Computed values

crystal, symmetry, system, method, remark, result, observed
In5Ga2AlSb8, Amm2, -, DFT-PBE, -, Hill shear modulus 22.01 GPa; aggregate Young's modulus Y (VRH) 55.71 GPa; ν_VRH 0.266; H_V (empirical estimate) 3.323 GPa, -
MoNbSi4Ti2, "Pmm2, #25", "Ti-site Hf (next to 4 Mo and 6 Si), sublattice concentration 1/8", DFT-PBEsol, -, electronic density of states near the Fermi level (within about 0.4 eV) 0.530 states/eV per atom, -
RhSb3, "Im-3, #204", "Sb-site Pb, Pb doping level: 4.17%", DFT (r2SCAN), -, cell parameter a 9.330 Å; average of the 4 shortest interatomic distances from the doping site 2.849 Å; lattice volume change on a per-atom basis 0.599 %, -
Hf2ZrTiO8, Pmm2, -, DFT-PBE, -, cell parameter a 3.971 Å; b-axis length 6.369 Å; cell length c 9.516 Å, -
ordered Cs0.5K1.5PtC2, "P3m1, #156", -, DFT-PBE, -, average volume per atom 26.2 Å³ per atom, -
P2Zn3, "Ia-3, #206", "P-site S (site 1 of 2), sublattice concentration 1/16", PBEsol+D3, doubtful: it includes the strain energy of another functional's geometry, substitution energy -0.48 eV, -
zinc-blende SiGe, F-43m, "(110) surface, 5.9 Å film, hydrogen-capped", r2SCAN+rVV10, -, computed energy gap 1.76 eV, "Si0.5Ge0.5 (alloy, amorphous): optical gap 1.45 eV (film, hydrogenated a-Si,Ge:H, about 50 at.% Ge, glow discharge, Tauc plot)"
ordered NiGe0.5Si0.5(010), "P21/m, #11", 6.8 Å thick film, DFT-PBE, -, E_vac − E_F 4.61 eV, -